DFT results

Ga6N4PAs in P3m1, #156; PBEsol; shear modulus (Hill average): 66.15 GPa; Young's modulus (Hill average): 168.4 GPa; elastic constant C11: 213.3 GPa; elastic constant C12: 72.10 GPa; elastic constant C13: 71.55 GPa; elastic constant C33: 259.9 GPa
Mo3CrAl2C2 (molybdenum chromium aluminum carbide) in P3m1, #156; SevenNet-0 (machine-learned potential); shear modulus (Hill average): 48.87 GPa; Young's modulus (Hill average): 133.4 GPa; elastic constant C11: 235.5 GPa; elastic constant C12: 114.3 GPa; elastic constant C13: 132.3 GPa; elastic constant C33: 264.2 GPa
BaBe2MgB2O6F2 in P-3, #147; PET-OMat-S (machine-learned potential); shear modulus (Hill average): 69.27 GPa; Young's modulus (Hill average): 168.8 GPa; elastic constant C11: 285.2 GPa; elastic constant C12: 79.99 GPa; elastic constant C13: 34.41 GPa; elastic constant C33: 122.6 GPa
MgHg2S3 (magnesium mercury sulfide) in Cc, #9; SevenNet-0 (machine-learned potential); shear modulus (Hill average): 13.58 GPa; Young's modulus (Hill average): 37.31 GPa; Poisson's ratio (Hill average): 0.374; longitudinal speed of sound in a polycrystal: 3.466 km/s; transverse speed of sound in a polycrystal: 1.556 km/s; elastic Debye temperature: 177.0 K
Zr2Rh4NiPd in Cmmm; PET-OMat-S (machine-learned potential); shear modulus (Hill average): 89.64 GPa; Young's modulus (Hill average): 233.3 GPa; Poisson's ratio (Hill average): 0.301; longitudinal speed of sound in a polycrystal: 5.521 km/s; transverse speed of sound in a polycrystal: 2.945 km/s; elastic Debye temperature: 395.0 K
YSc2GaC (yttrium scandium gallium carbide) in P4/mmm, #123; MACE-MPA-0 (machine-learned potential); shear modulus (Hill average): 72.83 GPa; Young's modulus (Hill average): 173.4 GPa; elastic constant C11: 200.0 GPa; elastic constant C12: 54.57 GPa; elastic constant C13: 37.33 GPa; elastic constant C33: 183.3 GPa
Fe-Pd-Ni compound Fe5PdNi6 in Immm, #71; SevenNet-l3i5 (machine-learned potential); shear modulus (Hill average): 60.22 GPa; Young's modulus (Hill average): 163.5 GPa; Poisson's ratio (Hill average): 0.358; longitudinal speed of sound in a polycrystal: 5.555 km/s; transverse speed of sound in a polycrystal: 2.615 km/s; elastic Debye temperature: 387.1 K
Hf-Cr-Al compound HfCr4Al3 in P4/mmm, #123; PET-OMat-S (machine-learned potential); shear modulus (Hill average): 66.64 GPa; Young's modulus (Hill average): 166.9 GPa; elastic constant C11: 166.4 GPa; elastic constant C12: 104.8 GPa; elastic constant C13: 71.77 GPa; elastic constant C33: 180.8 GPa
Co-Pt-In compound CoPt6In in P4/mmm, #123; MACE-MPA-0 (machine-learned potential) (remark: not the ground state); shear modulus (Hill average): 66.97 GPa; Young's modulus (Hill average): 181.7 GPa; elastic constant C11: 275.4 GPa; elastic constant C12: 180.1 GPa; elastic constant C13: 180.2 GPa; elastic constant C33: 267.6 GPa
Mo-Co compound MoCo5 in Cmmm, #65; PET-OMat-S (machine-learned potential); shear modulus (Hill average): 105.7 GPa; Young's modulus (Hill average): 264.9 GPa; Poisson's ratio (Hill average): 0.253; longitudinal speed of sound in a polycrystal: 5.785 km/s; transverse speed of sound in a polycrystal: 3.326 km/s; elastic Debye temperature: 489.9 K
Mo2Mn3Al in Cmmm; PET-OMat-S (machine-learned potential); shear modulus (Hill average): 105.4 GPa; Young's modulus (Hill average): 273.4 GPa; Poisson's ratio (Hill average): 0.297; longitudinal speed of sound in a polycrystal: 6.666 km/s; transverse speed of sound in a polycrystal: 3.580 km/s; elastic Debye temperature: 507.3 K
Li6MoO6 in R-3; PET-MAD-S 1.6 (machine-learned potential); shear modulus (Hill average): 46.75 GPa; Young's modulus (Hill average): 116.1 GPa; elastic constant C11: 157.2 GPa; elastic constant C12: 48.86 GPa; elastic constant C13: 38.07 GPa; elastic constant C33: 119.3 GPa